gas-phase reaction Ir(EtCp)(cod) + HF → IrF(cod) + EtCpH, cod: 1,5-cyclooctadiene; PBE0-D3(BJ) (remark: not checked against measurements); reaction enthalpy ΔH_r at T = 298 K 186.7 kJ/mol; ΔS_rxn at 298 K and 1 bar 64 J/(mol K)
rhombohedral AlF3, C-for-F substitution; r²SCAN with HSE06 band edges (remark: such peaks were too low in GaN); PL peak position for radiative electron capture by the +1 charge state 3.15 eV
amorphous In-Ga-Zn-O (In:Ga:Zn = 2:1:3), In atom (neighbours O at 2.12, 2.12, 2.25, 2.27, 2.30 and 2.31 Å; nearest metal Zn at 3.10 Å; 5.13 Å from the defect) at an O vacancy (charge +1; the missing O was bonded to 1 In, 1 Ga and 1 Zn; nearest metals Ga at 2.0 Å, Zn at 2.2 Å, In at 2.3 Å, In at 2.9 Å and Zn at 3.2 Å); LAK on r²SCAN geometries (remark: a learned potential made the glass; this form is never the stable one in HSE06); atomic s spin population ρ_s in the PAW sphere 0.004 electrons; p-projected spin density integrated over the atomic PAW sphere 0.001 electrons; d spin density integrated over the atom's PAW sphere 0.001 electrons
an O vacancy near the interface of Al2O3 on As-terminated In0.5Ga0.5As(001), 5.2 Å into the amorphous Al2O3 from interface 1, the upper As-terminated (001) face of In0.5Ga0.5As against Al2O3, at a site bonded to 3 Al; HISS (remark: one site in one model; shallow levels aren't counted); stable charge state at the VBM of In0.5Ga0.5As 1 e; q (E_F at In0.5Ga0.5As CBM) 0.00 e
OH-terminated amorphous Al2O3 (7.2 OH nm⁻²), reaction OH* + HexSH → C6H13S* + H2O (HexSH = hexanethiol), in-plane cell area 1.11 nm²; ωB97M-V//r²SCAN+rVV10 (remark: not checked against measurements; one patch of a glass that a learned potential made; the product isn't quite the equation's; the slab has a lower form); energy of the separated products relative to the separated reactants -0.20 eV
Si0.5Ge0.5(100)(2×1) with two H per dimer (one on each atom), etch step (*Si)2SiF2 + HF(g) → (*Si)SiF3 + *SiH (HF breaking the Si-Si back bond; once the site has reacted with 1 HF), initial d(Si–F) = 1.60 and 1.61 Å, d(Si–Si) = 2.34 and 2.35 Å at the reacting Si, 2.35 Å bond cleaved, 1.22 nm² supercell; r²SCAN+rVV10 (remark: one random arrangement of the alloy); newly formed Si–F bond distance in the product state 1.58 Å; newly formed Si–H bond distance in the product state 1.49 Å
gas-phase OH⁺ formation via e⁻ + GaF(OH)2 → GaF(OH) + OH⁺ + 2e⁻; r²SCAN-D4//ωB97X-D3(BJ) (remark: not checked against measurements); thermodynamic threshold energy at 0 K 17.10 eV
dissociative electron attachment to gas-phase SnH2Cl yielding H⁻ and SnHCl; PBE0-D3(BJ)//ωB97X-D3(BJ) (remark: not checked against measurements); thermodynamic threshold energy at 0 K 0.99 eV
La_i in amorphous Ta50Si20N30, initially placed in the largest voids and relaxed, averaged over sites; r²SCAN (remark: a learned potential made the glass); q_Bader(La) at the lowest-barrier saddle point 1.30 e; La Bader volume in the transition state for the lowest-barrier migration hop 19.4 Å3; m_La at the transition state (TS) of the lowest-barrier hop 0.0 Bohr magnetons; d_NN(La) at the saddle point of the lowest-barrier hop 2.47 Å
bare copper(111), full inhibitor layer of trimethylamine (bound by NMe3 → C3H8N* + ½ H2), A = 1.48 nm², θ = 2.7 molecules nm⁻²; optB88-vdW//r²SCAN+rVV10 (remark: r2SCAN+rVV10 missed its lab check on layers' densities and losses; the full layer is unfavourable at 200 °C and 100 Pa; this layer may not form); reaction energy per molecule, averaged over the layer 0.29 eV; reaction energy of putting back the most weakly held molecule 0.45 eV
porous organosilicate glass (SiCOH) with a CH3:Si ratio of 2:3 (Si27C18O45H54 model), reaction Si-O + H2 → Si-H + H-O of one molecule with one Si-O bond, attack on Si bonded to 3 O and 1 C, cleaving one typical 1.62 Å bond to O that bridges 2 Si at 139°; rev-vdW-DF2 on r²SCAN+rVV10 geometries (remark: the same calculation in r2SCAN+rVV10 missed its lab check on reaction energies; the glass is a bond-switching model); ΔE_rxn (vs. free molecule + empty glass, negative = favourable) 1.25 eV
dicobalt hexacarbonyl tert-butylacetylene adsorbed on dried amorphous SiO2, with strained, exposed Si and 1.4 free OH per nm², adsorbed as the whole molecule, 0.69 per square nanometre; r²SCAN+rVV10 (remark: one small patch, and a learned potential made the glass; the surface is metastable, as it has a lower form); minimum H-bond length, surface O-H···O (H···acceptor distance) 2.02 Å
Ru_i in amorphous GeSe2, net charge +1, Fermi energy at midgap, cell average over ground-state sites; r²SCAN+rVV10 on r²SCAN geometries (remark: not checked against measurements; a learned potential made the glass; the guest binds to a flaw of the glass in some cells; an electronic state is unsure); formation energy with μ_Ru = E(bulk Ru) 0.08 eV; solution energy relative to a free Ru atom -6.59 eV
an interstitial O2 molecule in amorphous Ga-Zn oxide (Ga:Zn = 1:2), at a site beside a void where it rests at charge 0 as a triplet O2 molecule, with O bonded to no metal, and O bonded to no metal; HSE06 (relaxed in HSE06) (remark: a learned potential made the glass; not checked against measurements, and a related check on crystals missed; one site in one model; includes a lasting rearrangement of the glass); effective Hubbard correlation energy U of the defect 0.27 eV
anatase TiO2 with 1 Sc for Ti and 1 Cl for O in 8 formula units, lowest arrangement found, stress-free, space group P1, the ideal anatase cell's axes a ≤ b, single domain at 0 K and fixed strain; GGA-PBEsol (remark: the same calculation in r2SCAN+rVV10 missed its lab check; functionals give different space groups; seems to include a switch that may be irreversible; the cell is polar, so this may be a frozen ferroelectric's response); dielectric constant along b between fields of ±1 MV/cm 117; P_ind along b (E = 1 MV/cm, stiffer sense) 5.51 μC cm⁻²; ESD at 1 MV/cm along b (stiffer bias polarity) 2.45 J/cm³; induced polarization ΔP at E = 1 MV/cm in the more polarizable sense of b 15.06 μC cm⁻²; energy storage density at 1 MV/cm along b, in the softer direction 2.63 J/cm³
wurtzite GaN with zirconium substituted on 6.25% of cation sites and a compensating cation-vacancy concentration of 2.08% of cation sites, zero pressure, one Ga44Zr3N48 SQS, single-domain state; GGA-PBEsol (remark: not checked against measurements); elastic modulus C11 310 GPa; elastic modulus C12 126 GPa; elastic modulus C13 95 GPa; elastic modulus C33 328 GPa; elastic modulus C44 81 GPa
amorphous InGaZnO4, O atom (bonded to 1 Ga and 2 Zn; 2.77 Å from the defect) at an O vacancy holding two H (charge +2; as one H on metal and a hydroxyl; the missing O was bonded to 3 In and 1 Zn; nearest metals In at 1.8 Å, Zn at 2.0 Å, In at 2.4 Å, In at 2.6 Å and Ga at 3.5 Å); r²SCAN (remark: such values missed their lab check; a learned potential made the glass; includes a lasting rearrangement of the glass); electric quadrupole coupling constant C_Q of the O-17 nucleus 5.26 MHz; quadrupole asymmetry parameter η 0.76
CH3CH2NHCH3* -> CH3CHNHCH3* + H* on δ-Ni2Si(100) with Ni termination, in the b < a < c setting; rev-vdW-DF2 (remark: this method missed its lab check); activation energy from the adsorbed reactant 1.09 eV; transition-state energy referenced to the vapour-phase reactant -0.47 eV
AlHF2 adsorbed on the Al-terminated Al3Ta(110) surface; detailed balance with unit sticking on rev-vdW-DF2 (remark: this method missed its lab check on binding energies); log10(k_d/s⁻¹) for desorption at 200 °C -4.3; log10(k_d/s⁻¹) for desorption at 300 °C -0.6; log10(k_d/s⁻¹) for desorption at 400 °C 2.0
TaP (I41md); RPBE on rescaled r²SCAN geometries (remark: not checked against measurements); bulk ballistic conductance per unit area along [010] at 300 K 0.0504 ×10¹⁵ S/m²
amorphous In-Ga-Zn-O (In:Ga:Zn = 10:1:1), H atom (neighbours In at 2.00 Å (which has 5 O), In at 2.13 Å (5 O), In at 2.16 Å (4 O); nearest O at 2.63 and 2.76 Å) at an O vacancy holding two H (charge 0; as two H on metals; the missing O was bonded to 4 In; nearest metals In at 2.1 Å, In at 2.2 Å, In at 2.3 Å, In at 2.3 Å and In at 3.4 Å); r²SCAN (remark: such values missed their lab check, which had only other elements; a learned potential made the glass; the sign means little, as η is near 1); quadrupolar coupling C_Q(²H) 0.027 MHz; quadrupole asymmetry parameter η 1
clean (110) surface of tungsten, surface W atom (bonded to 10 W, and to O and Cl of the adsorbate; 0.1 Å above the adsorbate-free surface's top heavy atom) beside the adsorbed product of the step MoO2Cl* → MoO2* + Cl* (earlier: MoO2Cl2 dissociates at its bond to Cl), 0.88 nm⁻² coverage; RPBE ΔSCF on r²SCAN+rVV10 geometries (remark: its lab check passed, but had no case like this; the product may have lower forms); binding energy E_b of the tungsten 4f7/2 level with respect to the Fermi energy after calibration to one experimental line 31.64 eV; W 4f7/2 chemical shift referenced to the substrate's own W 4f7/2 line 0.25 eV
rock salt AlN with Mg on 12.5% of the cation sites and Mo on 4.17% of the cation sites, stress-free, one quasi-random Al40Mg6Mo2N48 cell; r²SCAN+rVV10 (remark: not checked against measurements); lattice constant a 4.087 Å
polar orthorhombic (Pca21) ZrO2 with Y on 3.12% of the cation sites and F on 1.56% of the anion sites, stress-free, one quasi-random Zr31YO63F cell, lowest unconstrained path found for polarization reversal in 32 formula units; HSE06 on r²SCAN+rVV10 geometries (remark: not checked against measurements; its saddle is one of uniform reversal); ferroelectric switching barrier 39.4 meV per formula unit
NiAl(110) with 4.3 Cl per nm² on its terrace, etch step *NiCl + *Cl → NiCl2(g) (the Ni is an adatom, and takes Cl from the terrace), 0.92 nm² slab cell; r²SCAN+rVV10 (remark: not checked against measurements; the product is barely a minimum); energy change of the surface reaction up to the adsorbed products, without desorption 0.03 eV
dissociation of adsorbed SiF3I into SiF2I* and F* on Si-terminated t-WSi2(112) (tetragonal); optB88-vdW//rev-vdW-DF2 (remark: not checked against measurements); surface reaction energy ΔE, each adsorbate in its own cell -1.16 eV
the aqueous equilibrium [ZrF(H2O)7]³⁺ + F⁻ ⇌ [ZrF2(H2O)6]²⁺ + H2O; ωB97M-V/SMD//B3LYP-D4 with 12 explicit outer waters plus a DLPNO-CCSD(T) correction found without them (remark: the same calculation in ωB97M-V/SMD missed its lab check; the method's mean absolute error on like measurements is 2.3 log units); log10 K_assoc at T = 25 °C 11.0
TiCl4 on the P-dimer-terminated InP(100)-(2×2) surface with one H on each dimer, adsorbed as the whole molecule, 0.72 per square nanometre; r²SCAN+rVV10 (remark: not checked against measurements); E_ads (negative for stable adsorption) -1.06 eV
amorphous SiBCN with 8% H (modelled as Si28B24N54C8H10), reaction B-C + HF → B-F + H-C of one molecule with one B-C bond, at one 1.57 Å bond picked as typical, with the attacked B bonded to 2 N and 1 C, and the leaving C to 2 B and 2 Si at angles of 108°, 113° and 114° to the bond; r²SCAN+rVV10 (remark: this method missed its lab check on reaction energies; the glass is a bond-switching model; this glass's gap and easiest reactions may be those of defects; the molecule splits at another bond first); ΔE_rxn (vs. free molecule + empty glass, negative = favourable) -1.05 eV
GaN (P63mc, #186), substitutional Si on the Ga site at a mixed-type threading dislocation with b = a + c, b = 1/3⟨11-23⟩, line direction [0001], slip plane (1-100), lowest-energy core found, one defect every 10.4 Å along the line; r²SCAN (remark: this method missed its lab check in Si; the core shifts or is rebuilt, so it depends on the defects' spacing; may not be converged with the cell's size; the clean core glided as it trapped holes); binding energy to the dislocation (positive = attractive) at a Fermi level 0.5 eV above the VBM 0.96 eV; binding energy to the dislocation (positive = attractive) at a Fermi level 1.99 eV above the VBM 1.14 eV
OH-terminated amorphous TiO2 (4.1 OH nm⁻²), reaction butanal → C4H7O* + H* (as an enolate), in-plane cell area 1.46 nm²; r²SCAN+rVV10 (remark: one patch of a glass that a learned potential made); QTAIM charge of the reacting Ti atom at the transition state 2.38 e; QTAIM charge of the reacting C atom at the transition state -0.17 e; QTAIM charge of the reacting H atom at the transition state 0.46 e
single Mo adatom on freestanding monolayer graphene with a divacancy edged by 4 alternating N and O dopants; HSE06+rVV10 on r²SCAN+rVV10 geometries (remark: not checked against measurements; leaving the opening costs more; a lower state that displaces an atom of the sheet isn't counted); through-plane migration barrier across the sheet from the deepest site 1.07 eV